Calculated properties

PtPb2 [I4/mcm], (211) surface; DFT-r2SCAN; workfunction 4.0 eV
HfPd4In3 [I4/mmm], (100) surface plane; DFT-r2SCAN; workfunction 4.5 eV